DFT results

1. WSi2 [I4/mmm], Ge on W's site: DFT-PBEsol (remark: not checked against measurements) formation energy above that of the most favorable Ge site, at the W-rich extreme where the formation energy of a native defect falls to zero 8.32 eV, formation energy above that of the most favorable Ge site, at the Si-rich extreme where the formation energy of a native defect falls to zero 0.43 eV, ΔEf relative to the most stable Ge site (midpoint chemical potentials) 4.38 eV
2. tantalum disilicide [P6222, No. 180], germanium substitutional on tantalum (Ge_Ta): DFT-r2SCAN (remark: not checked against measurements) formation energy above that of the most favorable Ge site, at the Ta-rich extreme where the formation energy of a native defect falls to zero 6.66 eV, formation energy above that of the most favorable Ge site, at the Si-rich extreme where the formation energy of a native defect falls to zero 0.42 eV, ΔEf relative to the most stable Ge site (midpoint chemical potentials) 3.54 eV